DFT results

Hf2ZrGeO8 in I-42m
functional: hybrid DFT (HSE06)
optical dielectric constant: 4.35
lowest zone-center optical phonon frequency: 84 cm^-1
wavenumber of the highest vibrational mode at the Brillouin zone center with TO–LO splitting: 805 cm^-1

ZnAlAsS in Pmn2<sub>1</sub>
functional: r2SCAN+rVV10
atomic volume: 21.0 Å^3/atom

3R-CaSi2 in R-3m
functional: DFT (r2SCAN)
incompressibility: 67 GPa

yttrium aluminum garnet (Y<sub>3</sub>Al<sub>5</sub>O<sub>12</sub>), neutral point defect V<sub>O</sub>, O-rich
functional: DFT (r2SCAN)
defect formation enthalpy ΔH<sub>f</sub>: 6.97 eV